Simulation summary

Calculations on hydrogen at an interstitial site near the junction of orthorhombic-phase Hf0.5Zr0.5O2(100) and amorphous Al2O3 (1.4 Å into the orthorhombic Hf0.5Zr0.5O2 from interface 1, bonded to 1 O + 1 Zr at charge +1, bonded to 2 Hf + 1 Zr at charge -2) with TASK (remark: one site in one model; the same calculation in HSE06 missed its lab check) yield an ε(+1/-1) − E_VBM (orthorhombic Hf0.5Zr0.5O2) of 3.40 eV.

With TASK, we obtain for an O vacancy with added H near the interface of orthorhombic Hf0.5Zr0.5O2(100) on amorphous SiO2 (3.0 Å into the orthorhombic Hf0.5Zr0.5O2 from interface 1) (remark: one site in one model; the same calculation in HSE06 missed its lab check) an ε(+1/0) − E_VBM (orthorhombic Hf0.5Zr0.5O2) of 4.65 eV.